First-principles data

When substitutional phosphorus on the gallium site (P$_{\mathrm{Ga}}$) in gallium monoarsenide (charge +2, atom: Ga with 4 As at 2.43 to 2.53 Å, 4.0 Å from the defect) is calculated with PBEsol ΔSCF on r2SCAN geometries (remark: such values missed their lab check, which had only other elements; one k-point can split like atoms by about 0.3 eV), the change in gallium 2p binding energy from its perfect-crystal value is 0.49 eV. We ran HSE06 ΔSCF on r2SCAN geometries on a Ga atom (neighbours O at 1.82, 1.83 and 1.85 Å; H at 1.63 Å; nearest metal Zn at 3.10 Å; 1.63 Å from the defect) at an O vacancy holding one H (charge +1; as H on metal; the missing O was bonded to 1 Ga and 2 Zn; nearest metals Zn at 2.1 Å, Ga at 2.2 Å, Zn at 2.5 Å, Zn at 3.3 Å and Ga at 3.8 Å) in amorphous InGaZnO4 of low density (5.53 g/cm³) (remark: not checked against measurements; a learned potential made the glass; includes a lasting rearrangement of the glass; without the cell's charged background, about 0.2 eV higher per unit of positive charge) and found that its Ga 2p XPS binding energy shift vs. the mean over Ga atoms in the defect-free film is -0.35 eV. When a Ga atom (neighbours O at 1.84, 1.84 and 1.85 Å; H at 1.57 Å; nearest metal Ga at 3.08 Å; 1.57 Å from the defect) at interstitial H (charge -1; as H on metal; nearest metals Ga at 1.6 Å, Ga at 2.1 Å, Ga at 3.0 Å, Ga at 3.1 Å and Zn at 3.3 Å) in Ga-Zn-O in the amorphous phase (Ga:Zn at. ratio 5:1) is calculated with LAK ΔSCF on r2SCAN geometries (remark: not checked against measurements; a learned potential made the glass; usually not the lowest form at this charge; includes a lasting rearrangement of the glass; without the cell's charged background, about 0.2 eV higher per unit of positive charge), the Ga 2p XPS binding energy shift vs. the mean over Ga atoms in the defect-free film is 0.19 eV. We ran LAK ΔSCF on r2SCAN geometries on the nearest metal to an H on metal at an O vacancy holding one H (charge +1) in amorphous In-Ga-Zn oxide (In:Ga:Zn = 1:1:2) (remark: not checked against measurements; a learned potential made the glass; without the cell's charged background, about 0.2 eV higher per unit of positive charge; some sites include a lasting rearrangement of the glass) and found that its site-averaged Ga 2p CLS (5 Ga sites, site BE minus mean Ga BE in the defect-free film) is 0.30 eV, its min. ΔBE(Ga 2p) (5 Ga sites, vs. mean Ga BE of the defect-free film) is 0.03 eV, its highest gallium 2p binding-energy shift among the 5 sites occupied by gallium, with that element's mean in the defect-free film taken as zero is 0.60 eV, its site-averaged Zn 2p CLS (9 Zn sites, site BE minus mean Zn BE in the defect-free film) is 0.26 eV, its min. ΔBE(Zn 2p) (9 Zn sites, vs. mean Zn BE of the defect-free film) is -0.38 eV and its highest zinc 2p binding-energy shift among the 9 sites occupied by zinc, with that element's mean in the defect-free film taken as zero is 0.52 eV. We ran HSE06 ΔSCF on r2SCAN geometries on a Ga atom (neighbours O at 1.90, 1.93, 1.99, 2.04, 2.07 and 2.20 Å; nearest metal Ga at 2.80 Å) in amorphous Ga2O3 (defect-free, quenched sample 4) (remark: not checked against measurements; a learned potential made the glass) and found that its Ga 2p XPS binding energy shift vs. the mean over Ga atoms in the defect-free film is -0.10 eV. We ran LAK ΔSCF on r2SCAN geometries on a Ga atom (with a share of the trapped electrons; neighbours O at 1.88, 1.90 and 1.94 Å; nearest metal Ga at 2.51 Å; 1.44 Å from the defect) at an O vacancy (charge 0; the missing O was bonded to 1 In and 3 Ga; nearest metals Ga at 1.4 Å, Ga at 1.5 Å, Ga at 2.4 Å, In at 2.4 Å and Ga at 3.2 Å) in a-InGaZnO (In:Ga:Zn = 1:3:2) (remark: not checked against measurements; a learned potential made the glass) and found that its Ga 2p XPS binding energy shift vs. the mean over Ga atoms in the defect-free film is -0.18 eV. When the hydrogen-carbon pair (H$_{\mathrm{i}}$–C$_{\mathrm{As}}$) in CuAu-I ordered GaInAs$_2$ (space group P$\bar{4}$m2, #115) (In and Ga in alternate (001) planes (the real alloy is mostly random), charge 0, atom: Ga with 1 C at 2.00 Å and 3 As at 2.48 to 2.54 Å, 2.0 Å from the defect) is calculated with r2SCAN ΔSCF (remark: such values missed their lab check, which had only other elements; one k-point can split like atoms by about 0.3 eV), the change in gallium 2p binding energy from its perfect-crystal value is -0.27 eV, the initial-state contribution to the Ga 2p core-level shift relative to the perfect crystal is -0.34 eV and the final-state contribution to the Ga 2p core-level shift relative to the perfect crystal is 0.07 eV. We ran HSE06 ΔSCF on r2SCAN geometries on a Ga atom (neighbours O at 1.86, 1.87, 1.89 and 1.91 Å; nearest metal Ga at 2.85 Å; 2.8 Å from the defect) at interstitial H (charge +1; as a hydroxyl; nearest metals Ga at 2.4 Å, Zn at 2.5 Å, Ga at 2.5 Å, Ga at 2.8 Å and In at 2.9 Å) in a-InGaZnO (In:Ga:Zn = 2:2:1) (remark: not checked against measurements; a learned potential made the glass; includes a lasting rearrangement of the glass; without the cell's charged background, about 0.2 eV higher per unit of positive charge) and found that its Ga 2p XPS binding energy shift vs. the mean over Ga atoms in the defect-free film is -0.11 eV. When a metal with a share of the trapped electrons at an O vacancy holding one H (charge -1; with two electrons trapped on metals) in amorphous Ga-Zn oxide (Ga:Zn = 1:2) is calculated with r2SCAN ΔSCF (remark: not checked against measurements; a learned potential made the glass; without the cell's charged background, about 0.2 eV higher per unit of positive charge; some sites include a lasting rearrangement of the glass; most sites are probably less stable than at charge +1), the site-averaged Ga 2p CLS (4 Ga sites, site BE minus mean Ga BE in the defect-free film) is -0.52 eV, the min. ΔBE(Ga 2p) (4 Ga sites, vs. mean Ga BE of the defect-free film) is -0.72 eV and the highest gallium 2p binding-energy shift among the 4 sites occupied by gallium, with that element's mean in the defect-free film taken as zero is -0.22 eV. We ran LAK ΔSCF on r2SCAN geometries on a Ga atom (with a share of the trapped electrons; neighbours O at 1.86, 1.89 and 1.94 Å; nearest metal In at 2.69 Å; 1.48 Å from the defect) at an O vacancy holding one H (charge -1; as H on metal; the missing O was bonded to 1 In, 1 Ga and 2 Zn; nearest metals Ga at 1.5 Å, In at 1.9 Å, Zn at 2.2 Å, In at 3.0 Å and In at 3.6 Å) in a-InGaZnO (In:Ga:Zn = 2:1:2) (remark: not checked against measurements; a learned potential made the glass; metals trap two of the electrons, and in HSE06 such forms are almost never as stable as charge +1; without the cell's charged background, about 0.2 eV higher per unit of positive charge) and found that its Ga 2p XPS binding energy shift vs. the mean over Ga atoms in the defect-free film is -0.49 eV. We ran r2SCAN ΔSCF on HSE06 geometries on a Ga atom (bonded to 1 O at 1.80 Å and 2 As at 2.42 to 2.50 Å; 0.0 Å from the defect's centre; 0.9 Å into the In0.5Ga0.5As from the interface) at a Ga dangling bond (backed by two As and one O) (charge +1; 0.9 Å into the In0.5Ga0.5As from the interface) in a stack of Al$_2$O$_3$ on In$_{0.5}$Ga$_{0.5}$As(001) (cation-term.) (remark: atoms' shifts narrowly missed their lab check; one small model of the interface; the alloy is an ordered stand-in) and found that its Ga 2p core-level shift (CLS) referenced to the same atom in the defect-free cell is 1.14 eV. We ran LAK ΔSCF on r2SCAN geometries on a random atom in amorphous In-Ga-Zn oxide (In:Ga:Zn = 2:1:1) (defect-free) (remark: not checked against measurements; a learned potential made the glass) and found that its ΔE$_B$(Ga 2p) relative to the Ga average in the defect-free film (mean of 14 sites) is -0.05 eV, its lowest Ga 2p core-level shift among 14 sites, relative to the mean Ga 2p binding energy of the defect-free film is -0.35 eV, its Ga 2p BE shift vs. the defect-free film's Ga mean (highest of 14 sites) is 0.44 eV, its Ga 2p XPS BE shift variability between sites (1 SD, n = 14) is 0.24 eV, its mean Ga 2p binding energy of the 8 sites bound to 4 O minus that of all Ga atoms in the defect-free film is -0.07 eV and its mean Ga 2p binding energy of the 5 sites bound to 5 O minus that of all Ga atoms in the defect-free film is 0.00 eV. When the metal atom (of those within 4 Å) whose 1s level changes most at an O vacancy (charge +2) in In-Ga-O in the amorphous phase (In:Ga at. ratio 2:1) is calculated with r2SCAN ΔSCF (remark: not checked against measurements; a learned potential made the glass; without the cell's charged background, about 0.2 eV higher per unit of positive charge; some sites aren't minima in HSE06; some sites include a lasting rearrangement of the glass), the site-averaged Ga 2p CLS (4 Ga sites, site BE minus mean Ga BE in the defect-free film) is 0.32 eV, the min. ΔBE(Ga 2p) (4 Ga sites, vs. mean Ga BE of the defect-free film) is -0.16 eV and the highest gallium 2p binding-energy shift among the 4 sites occupied by gallium, with that element's mean in the defect-free film taken as zero is 0.63 eV. We ran HSE06 ΔSCF on a Ga atom (bonded to 4 O at 1.82 to 1.88 Å; 2.7 Å from the defect's centre; 5.8 Å into the amorphous InGaZnO4 from the interface) at an O vacancy (charge +2; 6.5 Å into the amorphous InGaZnO4 from the interface) in a stack of HfO$_2$ on InGaZnO$_4$ (both amorphous) (remark: atoms' shifts narrowly missed their lab check; one small model of the interface) and found that its Ga 2p core-level shift (CLS) referenced to the same atom in the defect-free cell is 0.52 eV. We ran HSE06 ΔSCF on r2SCAN geometries on a Ga atom (neighbours O at 1.82, 1.82 and 1.84 Å; H at 1.61 Å; nearest metal Ga at 2.85 Å; 1.61 Å from the defect) at an O vacancy holding one H (charge +1; as H on metal; the missing O was bonded to 1 In and 2 Ga; nearest metals Ga at 1.8 Å, Ga at 2.2 Å, In at 2.3 Å, In at 3.2 Å and Ga at 3.2 Å) in In-Ga-O in the amorphous phase (In:Ga at. ratio 3:1) (remark: not checked against measurements; a learned potential made the glass; without the cell's charged background, about 0.2 eV higher per unit of positive charge) and found that its Ga 2p XPS binding energy shift vs. the mean over Ga atoms in the defect-free film is 0.48 eV. When a Ga atom (bonded to 4 O at 1.81 to 1.87 Å; 1.0 Å into the amorphous In3GaZn2O8 from the interface) in a stack of HfO$_2$ on In$_3$GaZn$_2$O$_8$ (both amorphous) is calculated with PBEsol ΔSCF on HSE06 geometries (remark: atoms' shifts narrowly missed their lab check; one small model of the interface), the Ga 2p core-electron binding energy shift (ΔCEBE), with the a-In$_3$GaZn$_2$O$_8$ interior average set to zero is 0.00 eV, the initial-state component of the gallium 2p chemical shift from the mean peak position inside the amorphous In$_3$GaZn$_2$O$_8$ is 0.02 eV and the total minus initial-state Ga 2p core-level shift (both relative to the mean line inside the amorphous In$_3$GaZn$_2$O$_8$) is -0.02 eV. We ran LAK ΔSCF on r2SCAN geometries on a Ga atom (neighbours O at 1.84, 1.86, 1.88 and 1.89 Å; nearest metal Ga at 3.10 Å) in In-Ga-O in the amorphous phase (In:Ga at. ratio 1:2) (defect-free, quenched sample 1) (remark: not checked against measurements; a learned potential made the glass) and found that its Ga 2p XPS binding energy shift vs. the mean over Ga atoms in the defect-free film is 0.04 eV. When S on N's site next to interstitial F in wurtzite GaN (space group P63mc) (charge 0, atom: Ga with 3 N at 1.92 to 1.93 Å and 1 S at 2.28 Å, 2.3 Å from the defect) is calculated with PBEsol ΔSCF on r2SCAN geometries (remark: such values missed their lab check, which had only other elements), the change in gallium 2p binding energy from its perfect-crystal value is 0.31 eV. When a Ga atom (neighbours O at 1.80, 1.83 and 1.86 Å; H at 1.70 Å; nearest metal Ga at 3.18 Å; 1.7 Å from the defect) at an O vacancy holding two H (charge +2; as one H on metal and a hydroxyl; the missing O was bonded to 1 In and 2 Ga; nearest metals Ga at 1.8 Å, Ga at 1.9 Å, In at 2.4 Å, Ga at 3.4 Å and In at 3.8 Å) in amorphous In-Ga oxide (In:Ga = 1:1) is calculated with LAK ΔSCF on r2SCAN geometries (remark: not checked against measurements; a learned potential made the glass; without the cell's charged background, about 0.2 eV higher per unit of positive charge), the Ga 2p XPS binding energy shift vs. the mean over Ga atoms in the defect-free film is 0.77 eV. When a Ga atom (with a share of the trapped electrons; neighbours O at 1.88, 1.89, 1.96 and 2.02 Å; nearest metal In at 2.63 Å; 1.99 Å from the defect) at an O vacancy (charge 0; the missing O was bonded to 1 In and 2 Ga; nearest metals In at 1.4 Å, Ga at 2.0 Å, Ga at 2.5 Å, Zn at 3.5 Å and Ga at 3.5 Å) in amorphous In-Ga-Zn oxide (In:Ga:Zn = 2:3:1) is calculated with r2SCAN ΔSCF (remark: not checked against measurements; a learned potential made the glass), the Ga 2p XPS binding energy shift vs. the mean over Ga atoms in the defect-free film is -0.69 eV. When a Ga atom (with a share of the trapped electrons; neighbours O at 1.86, 1.89 and 1.97 Å; nearest metal Ga at 2.58 Å; 1.31 Å from the defect) at an O vacancy (charge 0; the missing O was bonded to 2 Ga and 1 Zn; nearest metals Ga at 1.3 Å, Ga at 1.3 Å, Zn at 3.0 Å, Zn at 3.0 Å and Zn at 3.5 Å) in a-InGaZnO (In:Ga:Zn = 1:3:6) is calculated with r2SCAN ΔSCF (remark: not checked against measurements; a learned potential made the glass; includes a lasting rearrangement of the glass), the Ga 2p XPS binding energy shift vs. the mean over Ga atoms in the defect-free film is -0.49 eV. We ran HSE06 ΔSCF on r2SCAN geometries on a Ga atom (neighbours O at 1.87, 1.92, 1.93, 1.93 and 2.00 Å; nearest metal In at 2.96 Å) in a-InGaZnO (In:Ga:Zn = 4:1:1) (defect-free, quenched sample 3) (remark: not checked against measurements; a learned potential made the glass) and found that its Ga 2p XPS binding energy shift vs. the mean over Ga atoms in the defect-free film is -0.07 eV. We ran r2SCAN ΔSCF on a Ga atom (with a share of the trapped electrons; neighbours O at 1.84, 1.90 and 1.94 Å; nearest metal Ga at 2.55 Å; 4.61 Å from the defect) at an O vacancy holding one H (charge -1; as H on metal; the missing O was bonded to 3 Ga; nearest metals Ga at 2.1 Å, Ga at 2.2 Å, Ga at 2.3 Å, Ga at 3.1 Å and Ga at 3.7 Å) in In-Ga-O in the amorphous phase (In:Ga at. ratio 1:5) (remark: not checked against measurements; a learned potential made the glass; metals trap two of the electrons, and in HSE06 such forms are almost never as stable as charge +1; includes a lasting rearrangement of the glass; without the cell's charged background, about 0.2 eV higher per unit of positive charge) and found that its Ga 2p XPS binding energy shift vs. the mean over Ga atoms in the defect-free film is -0.34 eV. We ran r2SCAN ΔSCF on a Ga atom (neighbours O at 1.88, 1.92, 1.93, 1.95 and 1.97 Å; nearest metal Ga at 2.93 Å; 2.12 Å from the defect) at an O vacancy (charge +2; the missing O was bonded to 3 Ga; nearest metals Ga at 1.8 Å, Ga at 2.1 Å, Ga at 2.3 Å, In at 2.8 Å and Ga at 3.3 Å) in amorphous In-Ga-Zn oxide (In:Ga:Zn = 1:4:1) (remark: not checked against measurements; a learned potential made the glass; includes a lasting rearrangement of the glass; without the cell's charged background, about 0.2 eV higher per unit of positive charge) and found that its Ga 2p XPS binding energy shift vs. the mean over Ga atoms in the defect-free film is 0.10 eV.